Computed values

Task: estimate the rev-vdW-DF2//r2SCAN+rVV10 result for the reaction C4H9S* → C4H8 + SH* at a full inhibitor layer of butanethiol (bound by BuSH → C4H9S* + ½ H2; 5.4 per nm²) on bare Pt(111) (1.67 nm² cell) (remark: r2SCAN+rVV10 missed its lab check on layers' densities and losses; the reference surface relaxed to a lower form).
Answer: reaction energy to the separated products 1.11 eV

Task: estimate the transition-state theory on rev-vdW-DF2//r2SCAN+rVV10 result for the reaction HfCl4 → HfCl3* + Cl* at a full inhibitor layer of diethyl disulfide (bound by Et2S2 → 2 C2H5S*; 2.7 per nm²) on bare (111) face of copper (surface cell area 1.48 nm², p = 10 Pa) (remark: not checked against measurements; an unconfirmed saddle; the inhibitors move aside, over an unknown barrier; the product can fall back, so it assumes a further step that takes 1 s; with estimated vibrations).
Answer: log10 of the site-normalized net reaction rate in s⁻¹ at 150 °C, with competing channels neglected -11.4, log10 of the site-normalized net reaction rate in s⁻¹ at 250 °C, with competing channels neglected -11.6 and log10 of the site-normalized net reaction rate in s⁻¹ at 350 °C, with competing channels neglected -11.6

Task: estimate the optB88-vdW//r2SCAN+rVV10 result for the reaction Mo(NMe2)3* + H2 → MoH(NMe2)2* + HNMe2 on wurtzite CoO(0001) with 5.7 bridging OH per nm² (a model of cobalt's native oxide), carrying the product of O-H* + Mo(NMe2)4 → O-Mo(NMe2)3* + HNMe2 (surface cell area 1.40 nm²) (remark: not checked against measurements; its electronic state is in doubt; the precursor's own reaction is doubtful; the reference surface relaxed to a lower form; this method nearly closes the oxide's gap).
Answer: E(separated products) − E(separated reactants) 0.51 eV

Q: What does r2SCAN+rVV10 give for tricarbonyl(2,3-dimethylbutadiene)ruthenium adsorbed on clean amorphous HfO2 (surface cell area 1.19 nm²) (remark: one patch of a glass that a learned potential made)?
A: The supercell dipole moment change due to adsorption, positive when the positive end points to the vacuum is 0.84 e Å, the zero-point correction to the adsorption energy, ΔE_ZPE is 0.03 eV and the ΔS_ads (harmonic, 250 °C, 1 bar) is -207 J/(mol K).

Q: What does HSE06-D3(BJ)//r2SCAN+rVV10 give for the reaction [C6H6N]* + HfCl4 → Cl* + [C6H6N]HfCl3 at a full inhibitor layer of aniline (bound by aniline → C6H6N* + H*; 2.7 per nm²), less one molecule per cell, on clean amorphous Al2O3 (surface cell area 1.11 nm²) (remark: not checked against measurements; from a constrained structure, not a true saddle; one patch of a glass that a learned potential made; the products lie above the transition state)?
A: The transition-state energy referenced to the reactants at infinite separation is -0.41 eV.

Task: estimate the optB88-vdW//r2SCAN+rVV10 result for the reaction [C2H5O]* + Ru(tmm)(CO)3 → [C2H5O]Ru(tmm)(CO)2* + CO (Ru(tmm)(CO)3 = tricarbonyl(trimethylenemethane)ruthenium) at a full inhibitor layer of ethanol (bound by EtOH + OH* → C2H5O* + H2O; 4.5 per nm²), less one molecule per cell, on hydroxylated monoclinic ZrO2(-111), with 4.5 bridging OH per nm² (1.33 nm² cell) (remark: not checked against measurements).
Answer: reaction energy before product desorption, relative to the separated reactants 0.68 eV and E(separated products) − E(separated reactants) 0.75 eV

Q: What does transition-state theory on optB88-vdW//r2SCAN+rVV10 give for MoO2Cl2 adsorbed on a full inhibitor layer of pyridine (bound by pyridine → C5H4N* + ½ H2; 5.2 per nm²) on bare c-TaN(100) (distorted) (surface cell area 1.54 nm²) (remark: not checked against measurements; the adsorbed precursor is ionized, so this holds only at about one per cell; the ideal slab's distortion is peculiar to this cell; the reference layer relaxed to a lower form; with estimated vibrations)?
A: The Arrhenius desorption activation energy of the intact molecule at 400 °C is 1.07 eV, the decadic logarithm of the molecular desorption rate constant in s⁻¹ at 250 °C is 6.1, the decadic logarithm of the molecular desorption rate constant in s⁻¹ at 400 °C is 8.4 and the decadic logarithm of the molecular desorption rate constant in s⁻¹ at 550 °C is 9.9.

Q: What does transition-state theory on r2SCAN+rVV10 give for the reaction Ru(tmm)(CO)3 → C7H5O3Ru* + H* (by C-H scission; Ru(tmm)(CO)3 = tricarbonyl(trimethylenemethane)ruthenium) at a full inhibitor layer of benzenethiol (bound by PhSH → C6H5S* + ½ H2; 1.9 per nm²) on bare (0001) face of ruthenium (surface cell area 1.57 nm², p = 10 Pa) (remark: not checked against measurements; assumes that the H is carried off; the inhibitors move aside, over an unknown barrier; the top may be a constrained point on the way into the layer; with estimated vibrations)?
A: The log10 of the site-normalized net reaction rate in s⁻¹ at 150 °C, with competing channels neglected is -7.1, the log10 of the site-normalized net reaction rate in s⁻¹ at 250 °C, with competing channels neglected is -6.0 and the log10 of the site-normalized net reaction rate in s⁻¹ at 350 °C, with competing channels neglected is -5.2.